First-principles data

Formula & Symmetry & Case & Theory & Remark & Result \\
\hline
Ge-I & - & Br at a substitutional site (Br_{Ge}) & r²SCAN & this charge state isn't settled & distance from the Br atom to its nearest neighbour, Ge (charge -2) 2.51 Å; displacement of the Br atom from the lattice site (charge -2) 1.46 Å \\
α-GeSe & Pnma & Br on Se's site & r2SCAN+rVV10 & - & distance from the Br atom to its nearest neighbour, Ge (charge +1) 2.64 Å; displacement of the Br atom from the lattice site (charge +1) 0.14 Å; distance from the Br atom to its nearest neighbour, Ge (charge -1) 2.57 Å; displacement of the Br atom from the lattice site (charge -1) 0.14 Å \\